Simulation summary

| compound | space group | system | theory | remark | result |
|---|---|---|---|---|---|
| ordered PbZr0.5Ti0.5O3 | #160 | Ce-for-Zr substitution | DD-RSH-CAM | this charge state isn't settled | closest cerium–oxygen distance, charge state +4 2.08 Å; Ce off-site displacement, q = +4 0.24 Å; closest cerium–oxygen distance, charge state 0 2.11 Å; Ce off-site displacement, q = 0 0.12 Å; closest cerium–oxygen distance, charge state -1 2.22 Å; Ce off-site displacement, q = -1 0.05 Å |
| HfSiO4 | I41/amd | Ce on Hf's site | DD-RSH-CAM | this charge state isn't settled | closest cerium–oxygen distance, charge state +2 2.12 Å; Ce off-site displacement, q = +2 0.23 Å; closest cerium–oxygen distance, charge state +1 2.18 Å; Ce off-site displacement, q = +1 0.09 Å; closest cerium–oxygen distance, charge state 0 2.22 Å; Ce off-site displacement, q = 0 0.00 Å |